DFT results

| crystal | space group | theory | result |
|---|---|---|---|
| PtTe2 | P-3m1 | r2SCAN+rVV10 | κ-weighted median phonon MFP (r2SCAN, BTE, 300 K) 46.1 nm; relative weight of four-phonon processes in the scattering of heat-conducting phonons at room temperature (r2SCAN Boltzmann transport) 8.1 % |
| orthorhombic CuPS | #62 | r2SCAN+rVV10 | κ-weighted median phonon MFP (r2SCAN, BTE, 300 K) 151.4 nm; relative weight of four-phonon processes in the scattering of heat-conducting phonons at room temperature (r2SCAN Boltzmann transport) 9.0 % |
| tetragonal radium manganese arsenide RaMn2As2 | #139 | r²SCAN | κ-weighted median phonon MFP (r2SCAN, BTE, 300 K) 23.4 nm; relative weight of four-phonon processes in the scattering of heat-conducting phonons at room temperature (r2SCAN Boltzmann transport) 12.0 % |
| Sc2CS | R-3m | r²SCAN | κ-weighted median phonon MFP (r2SCAN, BTE, 300 K) 27.0 nm; relative weight of four-phonon processes in the scattering of heat-conducting phonons at room temperature (r2SCAN Boltzmann transport) 5.7 % |
| monoclinic strontium lutetium ruthenium oxide Sr2LuRuO6 | #14 | r²SCAN | κ-weighted median phonon MFP (r2SCAN, BTE, 300 K) 23.0 nm; relative weight of four-phonon processes in the scattering of heat-conducting phonons at room temperature (r2SCAN Boltzmann transport) 9.4 % |
| rhombohedral C60 polymer (C) | #166 | r2SCAN+rVV10 | κ-weighted median phonon MFP (r2SCAN, BTE, 300 K) 824.1 nm; mean κ_lat at room temperature with no phonon–isotope scattering (r2SCAN phonon BTE) 145.66 W m⁻¹ K⁻¹; relative weight of four-phonon processes in the scattering of heat-conducting phonons at room temperature (r2SCAN Boltzmann transport) 1.2 %; κL enhancement of the isotopically pure crystal over natural abundance at room temperature in r2SCAN with van der Waals interactions 1.58 % |
| tetragonal ordered InSb0.75As0.25 | #121 | r2SCAN+rVV10 | κ-weighted median phonon MFP (r2SCAN, BTE, 300 K) 295.2 nm; relative weight of four-phonon processes in the scattering of heat-conducting phonons at room temperature (r2SCAN Boltzmann transport) 19.0 % |
| trigonal Bi2SbTe3 | #164 | r2SCAN+rVV10 | κ-weighted median phonon MFP (r2SCAN, BTE, 300 K) 15.6 nm; relative weight of four-phonon processes in the scattering of heat-conducting phonons at room temperature (r2SCAN Boltzmann transport) 12.8 % |